HfZnN₂ (R3̄m)
functional: r2SCAN+SOC
spin-splitting energy ΔE (VB): 0.00 meV
valence-band spin-splitting strength αv: 0.00 eV Å
SOC-induced conduction-band spin splitting: 0.00 meV
linear spin-splitting coefficient of the conduction band: 0.00 eV Å

Sr2SmCu2GaO7 (Ima2)
functional: r2SCAN+U
largest sphere-integrated spin magnetic moment (4f moments omitted): 0.60 Bohr magnetons
splitting between spin-up and spin-down bands averaged over the top 1 eV of filled states: 0.006 eV
average spin splitting within 1 eV above the conduction band minimum: 0.001 eV
energy change from the most favourable altermagnetic order to the most favourable competing order: 0.0 meV per magnetic atom

Al₇Au₃Gd (R3̄c), recoil-free γ-ray resonance absorption by gadolinium-155
functional: r2SCAN
Gd Mössbauer isomer shift with respect to a source in SmPd₃: 0.59 mm/s
quadrupolar coupling constant at the Gd nucleus: 1.53 mm/s
electric field gradient Vzz at Gd: 3.48 ×10²¹ V/m²
quadrupole asymmetry parameter for gadolinium: 0.03

AlAg₃Sr₄ (Pmm2)
functional: r2SCAN
shear modulus G: 11.3 GPa
Young's modulus (Y): 30.0 GPa
Poisson ratio (ν): 0.32
density ρ: 4.51 g/cm³
bulk modulus: 27.7 GPa
universal anisotropy index A^U: 1.6